DFT results

At the DFT-r2SCAN level, TbZrVO6 [P-1] shows an average volume per atom of 11.9 Å^3/atom.

At the DFT-r2SCAN level, Cu2AgIn3 [P6/mmm] shows a mass per unit volume of 8.03 g/cc, a formation energy ΔEcp relative to the most competing phases of 48 meV/atom, a crystal binding energy relative to isolated atoms of 2.99 eV per atom and a density of states at the Fermi energy of 0.36 per eV per atom.